First-principles data

| Compound | Space group | Case | Method | Remark | Result |
|---|---|---|---|---|---|
| Li2FeBr4 | Cmmm | - | r2SCAN0 | doubtful | computed largest gap near EF 4.674 eV |
| monoclinic iron oxybromide | P2/c, monoclinic | point defect Brᵢ⁰, cell size N_atoms = 24 | rVV10 | doubtful: the cell, or its vacuum, may be too small for this result | largest displacement of a host atom 1.173 Å |
| orthorhombic Au₅Cr | Cmmm, orthorhombic | point defect Oᵢ⁰, gold-rich, 24 atoms/cell | BEEF-vdW | doubtful: it includes the strain energy of another functional's geometry | formation energy 1.75 eV |
| trigonal MoW₄Ta | P3̄m1, trigonal | - | EAM (force field) | - | lowest optical-branch frequency at the BZ center (negative for an imaginary mode) 130.4 cm^-1 |
| laurionite-type BaHOCl (010) surface | - | thickness t = 11.9 Å | HSE06 | - | IP 6.56 eV |
| orthorhombic Co₂Fe₃Mn | Cmmm, orthorhombic | - | vdW-DF-cx | - | N(E) within ~0.2 eV of EF 0.808 states/eV per atom; spin polarization P close to the Fermi level 35.57 %; maximum site-projected spin moment 2.661 μ_B |
| orthorhombic Rh₃V₂ (110) surface | Immm, orthorhombic | thickness t = 4.3 Å | HSE06 | - | work function Φ 4.74 eV |
| ε-cobalt monosilicide | - | point defect Ag_Si, 1 of 16 replaced | AM05 | doubtful: it includes the strain energy of another functional's geometry | substitution energy 3.65 eV |
| orthorhombic chromium diarsenide | Pnn2, orthorhombic | point defect Cr_As⁰, cell size N_atoms = 36 | PBEsol | - | mean outward relaxation of the nearest neighbours around the defect -0.125 Å; largest displacement of a host atom 0.267 Å |
| rhombohedral Sn₄Cu₂Au | R3̄m, rhombohedral | - | r2SCAN+D3(BJ) | doubtful: it includes the strain energy of another functional's geometry | heat of formation -0.01 eV/atom |
| monoclinic Sn₃Hf₂Se₁₀ | C2/m, monoclinic | two-dimensional (2D) nanosheet, layer count 2 | HSE03 | doubtful | computed Eg 0.25 eV |
| Sr2Ca2SO3 | Imm2 | - | vdW-DF-C09 | doubtful: the cell and its end members may not have kept one structure | SrCaO₂–SrCaS₂ mixing energy (I41/amd endmembers as reference) 177.6 meV atom⁻¹ |